Task: estimate the DFT (r2SCAN) result for tetragonal AgAlTi2 (P4/mmm).
Answer: electrons per atom (filled shells, Ti 3d) 2.9, band centre from the Fermi level (filled shells, Ti 3d) -1.44 eV, electrons per atom (filled shells, Ag 4d) 9.7, band centre from the Fermi level (filled shells, Ag 4d) -5.53 eV, electrons per atom (filled shells, Al 3p) 2.7 and band centre from the Fermi level (filled shells, Al 3p) -2.73 eV

Q: What does DFT (r2SCAN) give for tetragonal Cu4Si2Sr (I4/mcm)?
A: The electrons per atom (filled shells, Cu 3d) is 9.7, the band centre from the Fermi level (filled shells, Cu 3d) is -3.48 eV, the electrons per atom (filled shells, Si 3p) is 3.6 and the band centre from the Fermi level (filled shells, Si 3p) is -3.35 eV.

Q: What does r2SCAN+rVV10 give for SiSe2 (P21/c)?
A: The electrons per atom (filled shells, Si 3p) is 2.3, the electrons per atom (filled shells, Se 4p) is 4.4 and the band centre from the valence band top (filled shells, Se 4p) is -2.24 eV.

Q: What does DFT (r2SCAN) give for cubic HfInIrPd (F-43m)?
A: The electrons per atom (filled shells, In 5s) is 1.1, the band centre from the Fermi level (filled shells, In 5s) is -6.96 eV, the electrons per atom (filled shells, In 5p) is 2.3 and the band centre from the Fermi level (filled shells, In 5p) is -3.86 eV.

Q: What does DFT (r2SCAN) give for PdPt2Te4 (C2/m)?
A: The electrons per atom (filled shells, Pd 4d) is 9.3, the band centre from the Fermi level (filled shells, Pd 4d) is -3.05 eV, the electrons per atom (filled shells, Pt 5d) is 8.8, the band centre from the Fermi level (filled shells, Pt 5d) is -4.05 eV, the electrons per atom (filled shells, Te 5s) is 1.9 and the band centre from the Fermi level (filled shells, Te 5s) is -12.09 eV.

Task: estimate the DFT (r2SCAN) result for CsSr2OsO5 (Immm).
Answer: electrons per atom (filled shells, Cs 5p) 5.9, band centre from the valence band top (filled shells, Cs 5p) -8.10 eV, electrons per atom (filled shells, Os 5d) 5.3, band centre from the valence band top (filled shells, Os 5d) -4.16 eV, electrons per atom (filled shells, O 2p) 5.1 and band centre from the valence band top (filled shells, O 2p) -3.04 eV

Task: estimate the DFT (r2SCAN) result for tetragonal InNRhSr2 (P4/mmm).
Answer: electrons per atom (filled shells, Rh 4d) 8.0, band centre from the Fermi level (filled shells, Rh 4d) -2.72 eV, electrons per atom (filled shells, In 5s) 1.6, band centre from the Fermi level (filled shells, In 5s) -5.49 eV, electrons per atom (filled shells, In 5p) 2.7 and band centre from the Fermi level (filled shells, In 5p) -1.36 eV

Q: What does r2SCAN+rVV10 give for AuGe3Te4 (Imm2)?
A: The electrons per atom (filled shells, Au 5d) is 9.7, the band centre from the Fermi level (filled shells, Au 5d) is -4.33 eV, the electrons per atom (filled shells, Ge 4s) is 1.8, the band centre from the Fermi level (filled shells, Ge 4s) is -7.76 eV, the electrons per atom (filled shells, Ge 4p) is 2.3 and the electrons per atom (filled shells, Te 5s) is 1.8.

Task: estimate the r2SCAN+U+rVV10 result for trigonal Br6InMnTb (P-31c).
Answer: electrons per atom (filled shells, Br 4p) 5.4 and band centre from the valence band top (filled shells, Br 4p) -2.65 eV

Task: estimate the r2SCAN+rVV10 result for monoclinic C8H4N2O2 (P21/c).
Answer: electrons per atom (filled shells, N 2p) 3.6 and band centre from the valence band top (filled shells, N 2p) -3.94 eV

Q: What does DFT (r2SCAN) give for Ba4Ti11O26 (P1)?
A: The electrons per atom (filled shells, Ba 5p) is 5.9, the band centre from the valence band top (filled shells, Ba 5p) is -10.18 eV, the electrons per atom (filled shells, Ti 3d) is 2.0, the band centre from the valence band top (filled shells, Ti 3d) is -2.89 eV, the electrons per atom (filled shells, O 2p) is 4.9 and the band centre from the valence band top (filled shells, O 2p) is -2.07 eV.

Task: estimate the DFT (r2SCAN) result for triclinic Ba13Bi11O36 (P-1).
Answer: electrons per atom (filled shells, Ba 5p) 5.9, band centre from the Fermi level (filled shells, Ba 5p) -11.83 eV, electrons per atom (filled shells, Bi 6s) 1.3, band centre from the Fermi level (filled shells, Bi 6s) -9.02 eV, electrons per atom (filled shells, Bi 6p) 1.2 and band centre from the Fermi level (filled shells, Bi 6p) -4.62 eV

Task: estimate the r2SCAN+rVV10 result for Sr5Te4Se (I4/mmm).
Answer: electrons per atom (filled shells, Te 5s) 1.8, band centre from the valence band top (filled shells, Te 5s) -9.74 eV, electrons per atom (filled shells, Te 5p) 5.4, band centre from the valence band top (filled shells, Te 5p) -1.31 eV, electrons per atom (filled shells, Se 4p) 5.4 and band centre from the valence band top (filled shells, Se 4p) -1.48 eV

Q: What does DFT (r2SCAN) give for MgCu3Zn9 (C2/m)?
A: The electrons per atom (filled shells, Cu 3d) is 9.8, the band centre from the Fermi level (filled shells, Cu 3d) is -3.76 eV, the electrons per atom (filled shells, Zn 3d) is 10 and the band centre from the Fermi level (filled shells, Zn 3d) is -7.95 eV.

Task: estimate the DFT (r2SCAN) result for hexagonal AuGa3Ge2La3 (P-62m).
Answer: electrons per atom (filled shells, Ge 4p) 2.7 and band centre from the Fermi level (filled shells, Ge 4p) -2.36 eV

Task: estimate the DFT (r2SCAN) result for monoclinic Ba2N4ReTl (P21/m).
Answer: electrons per atom (filled shells, Re 5d) 4.5, band centre from the valence band top (filled shells, Re 5d) -3.98 eV, electrons per atom (filled shells, N 2p) 4.2 and band centre from the valence band top (filled shells, N 2p) -2.06 eV

Q: What does DFT (r2SCAN) give for ScNi8In3 (P3m1)?
A: The electrons per atom (filled shells, Sc 3d) is 2.0, the band centre from the Fermi level (filled shells, Sc 3d) is -2.39 eV, the electrons per atom (filled shells, Ni 3d) is 8.9, the band centre from the Fermi level (filled shells, Ni 3d) is -1.89 eV, the electrons per atom (filled shells, In 5s) is 1.2 and the band centre from the Fermi level (filled shells, In 5s) is -6.63 eV.

Task: estimate the DFT (r2SCAN) result for cubic F6In3Li (Fm-3m).
Answer: electrons per atom (filled shells, In 5s) 1.3, band centre from the valence band top (filled shells, In 5s) -1.83 eV, electrons per atom (filled shells, In 5p) 0.5, band centre from the valence band top (filled shells, In 5p) -4.61 eV, electrons per atom (filled shells, F 2p) 5.6 and band centre from the valence band top (filled shells, F 2p) -4.00 eV

Q: What does DFT (r2SCAN) give for hexagonal N2SSbTi4 (P-6m2)?
A: The electrons per atom (filled shells, N 2p) is 4.2, the band centre from the Fermi level (filled shells, N 2p) is -5.48 eV, the electrons per atom (filled shells, S 3p) is 4.7 and the band centre from the Fermi level (filled shells, S 3p) is -5.24 eV.

Task: estimate the DFT (r2SCAN) result for La8Au2Zn (C2/m).
Answer: electrons per atom (filled shells, Zn 3d) 9.9 and band centre from the Fermi level (filled shells, Zn 3d) -7.17 eV

Task: estimate the DFT (r2SCAN) result for monoclinic Ga3NiZr2 (Cm).
Answer: electrons per atom (filled shells, Ga 4p) 2.4 and band centre from the Fermi level (filled shells, Ga 4p) -3.13 eV

Q: What does DFT (r2SCAN) give for orthorhombic CaGa4Pt2Sc (Amm2)?
A: The electrons per atom (filled shells, Sc 3d) is 1.8, the band centre from the Fermi level (filled shells, Sc 3d) is -2.04 eV, the electrons per atom (filled shells, Pt 5d) is 9.0, the band centre from the Fermi level (filled shells, Pt 5d) is -3.73 eV, the electrons per atom (filled shells, Ga 4s) is 1.2 and the band centre from the Fermi level (filled shells, Ga 4s) is -6.72 eV.

Q: What does DFT (r2SCAN) give for AgAuZn (Cm)?
A: The electrons per atom (filled shells, Ag 4d) is 9.9, the band centre from the Fermi level (filled shells, Ag 4d) is -5.10 eV, the electrons per atom (filled shells, Au 5d) is 9.8, the band centre from the Fermi level (filled shells, Au 5d) is -4.87 eV, the electrons per atom (filled shells, Zn 3d) is 10 and the band centre from the Fermi level (filled shells, Zn 3d) is -7.80 eV.

Q: What does r2SCAN+U give for orthorhombic CdMgNp2O8 (Cmmm)?
A: The electrons per atom (filled shells, O 2p) is 4.7 and the band centre from the valence band top (filled shells, O 2p) is -2.37 eV.